Computed values

crystal; space group; case; theory; remark; result
low-density a-InGaZnO4 (ρ = 5.53 g/cm³); -; "Zn atom (neighbours O at 1.85, 1.85 and 2.11 Å; H at 1.82 Å; nearest metal Zn at 2.92 Å; 1.82 Å from the defect) at interstitial H (charge 0; as H on metal; nearest metals Zn at 1.8 Å, Zn at 1.8 Å, Zn at 2.8 Å, Ga at 3.1 Å and Ga at 3.1 Å)"; LAK on r²SCAN geometries; "a learned potential made the glass; the structure isn't a minimum in HSE06; this form is never the stable one in HSE06"; "net s spin on the atom (in its PAW sphere) -0.007 electrons; net p spin on the atom (in its PAW sphere) 0.020 electrons; net d spin on the atom (in its PAW sphere) 0.050 electrons"
W-site Ga in free-standing 2H-WSe2 single layer; -; -; rev-vdW-DF2; such values missed their lab check; "transition level above valence band (-1/-2) 1.70 eV; transition level below conduction band (-1/-2) -0.10 eV; transition level relative to the vacuum level (-1/-2) -3.62 eV"
gas-phase electron-impact dissociative ionization e + CF2Cl2 → CFCl2⁺ + F + 2e; -; -; CCSD(T)//ωB97X-D3(BJ); -; thermochemical threshold energy at 0 K 13.11 eV
breaking of the silicon-silicon bond in Si(SiH3)2(OH)-SiH3 (a molecular model of silicon) by the F⁻ ion in water; -; 2 further explicit waters, etchant at 1 mol/L, associative path; ωB97M-V/SMD//B3LYP-D4; this method missed its lab check; "gas-phase electronic part of the Gibbs energy barrier at 25 °C -119.7 kJ/mol; continuum solvation part of the Gibbs energy barrier at 25 °C 108.4 kJ/mol; zero-point part of the Gibbs energy barrier at 25 °C 5.1 kJ/mol; thermal enthalpy part of the Gibbs energy barrier at 25 °C 0.0 kJ/mol; entropic (-TΔS) part of the Gibbs energy barrier at 25 °C 51.1 kJ/mol"
V_O with added N near the a-HfO2/a-In2O3 interface; -; 1.0 Å into the amorphous HfO2 from interface 1; HSE06 hybrid DFT; one site in one model; "net spin moment (charge state 0) 1 μB; length of the N atom's shortest bond, to In (charge state 0) 2.207 Å; intrinsic atomic orbital (IAO) charge of the N atom (charge state 0) -0.73 e; largest Hirshfeld spin of one atom, on N (charge state 0) 0.68 μB"
bare Ru(0001) slab; -; "O atom (in CO; bonded to C) of reacted COS (split into CO (on Ru) and S (on Ru)), coverage 0.99 per nm²"; r²SCAN ΔSCF on r²SCAN+rVV10 geometries; "not checked against measurements; other products may be lower"; "core-level O 1s binding-energy shift (relative to O bonded to C in gaseous COS, after adding the adsorbate-free surface's work function) -3.66 eV; initial-state part of the O 1s shift (relative to O bonded to C in gaseous COS, after adding the adsorbate-free surface's work function) -0.34 eV; final-state (screening) part of the O 1s shift (relative to O bonded to C in gaseous COS, after adding the adsorbate-free surface's work function) -3.32 eV"
TiSi; Pnma, No. 62; 0.2 at.% excess Ti; RPBE + transition-state theory with r²SCAN vibrations; "the same calculation in r2SCAN missed its lab check on diffusion in compounds; leaves out a mechanism that could be faster; a lower path may exist"; "Arrhenius activation energy at 300 °C of the net-transport (not tracer) diffusivity of Si (along c) 2.74 eV; log10 of the net-transport (not tracer) diffusivity of Si in cm²/s at 100 °C (along c) -40.2; log10 of the net-transport (not tracer) diffusivity of Si in cm²/s at 300 °C (along c) -27.3; log10 of the net-transport (not tracer) diffusivity of Si in cm²/s at 400 °C (along c) -23.7"
Ti3SiC2; P63/mmc; Co migration by the vacancy mechanism, on Si's site, paired with a vacancy of Si; RPBE on r²SCAN geometries; "not checked against measurements; a lower path may be missing; activation energies built on it missed their lab check"; "migration barrier (within the (001) plane) 0.80 eV; top of the highest hop in which the guest moves (above the lowest guest-vacancy pair) 0.56 eV"
clean NiAl(110); -; "C atom (bonded to 2 H, N and C; one of 2 alike) of intact adsorbed SiH3(NEt2), coverage 1.08 per nm²"; r²SCAN ΔSCF on r²SCAN+rVV10 geometries; "its lab check passed, but had no case like this; the hole is probably overscreened in this small cell"; core-level C 1s binding energy (from the Fermi level, calibrated to one measured line) 285.89 eV
thermal ALD of CoAl on Al/Co-terminated CoAl(110) from Co(EtCp)2, then AlI3, then H2; -; doses: 10 Pa for 2 s then 100 Pa for 10 s then 100 Pa for 10 s, with 5 s purges; a mean-field microkinetic model on r²SCAN+rVV10//rev-vdW-DF2 (worse than guessing on published processes); "this model missed its lab check; the model has no sink for the precursor's carbon, so any that stays limits growth; the slab's lower magnetic state isn't used; self-limited growth, off the film's composition; not yet steady"; "net Al growth per cycle (400 °C) 0.22 atoms/nm²; net Co growth per cycle (400 °C) 0.75 atoms/nm²"
interface between fcc Cu(111) and CsCl-type OsAl(110); -; listed from the bottom up, matched at 12:5 surface cells, strained by up to 1.7%, each crystal's close-packed rows turned from the last one's by 5°; PBEsol with spin–orbit coupling + Landauer transport; "the same calculation in r2SCAN missed its lab check on sharp joins of pure metals; an idealized interface"; "specific resistance 1.09 fΩ m²; mean electron reflection probability (incident from the lower Cu) 53.9 %; mean electron reflection probability (incident from the upper OsAl) 57.6 %; Landauer conductance per area 0.5131 ×10¹⁵ S/m²"
gaseous tetracarbonylnickel (Ni(CO)4); -; "C atom (bonded to O and Ni; one of 4 alike), isolated molecule"; r²SCAN+rVV10; -; "bond length C-O 1.14 Å; bond length C-Ni 1.79 Å"
an interstitial O2 molecule in amorphous In-Zn oxide (In:Zn = 1:5); -; at a site beside a void where it rests at charge -1 as a superoxide ion, with O bonded to Zn at 2.11 Å, Zn at 2.12 Å, and O bonded to Zn at 2.22 Å, Fermi level at the conduction band minimum, against O2 gas; HISS; "a learned potential made the glass; not checked against measurements, and a related check on crystals missed; without dispersion; one site in one model"; "formation energy (charge -1) 0.70 eV; formation energy (charge -2) 0.06 eV"
(Sc, Ta) co-doped monoclinic HfO2 (P21/c) with 3.12% Sc and 3.12% Ta on the cation sites; -; stress-free, one quasi-random Hf30ScTaO64 cell; r²SCAN+rVV10; not checked against measurements; "shortest edge of the pseudocubic cell 5.085 Å; middle edge of the pseudocubic cell 5.178 Å; longest edge of the pseudocubic cell 5.256 Å"
amorphous oxide with a metal composition of In:Ga:Zn = 10:1:1; -; "In atom (bonded to 6 O; 2.57 Å from the defect) at interstitial H (charge -1; as a hydroxyl; nearest metals In at 2.6 Å, Ga at 2.7 Å, In at 2.7 Å, In at 3.1 Å and Zn at 3.2 Å)"; LAK on r²SCAN geometries; "such values missed their lab check, which had only other elements; a learned potential made the glass; metals trap two of the electrons, and in HSE06 such forms are almost never as stable as charge +1; includes a lasting rearrangement of the glass; the sign means little, as η is near 1"; quadrupole coupling C_Q of ¹¹⁵In 148 MHz
polar Pca2₁ phase of ZrO2 with 12.5 cat.% Cr and compensating vacancies on 3.12% of O sites; -; stress-free, one quasi-random Zr28Cr4O62 cell, single domain, axis 1 the long one and 3 along the polarization as counted from fluorite; DFT-LDA; not checked against measurements; "piezoelectric constant e33 -1.21 C/m²; piezoelectric constant e31 -0.51 C/m²; piezoelectric constant e32 -1.37 C/m²; piezoelectric constant e15 0.01 C/m²; piezoelectric constant e24 0.73 C/m²"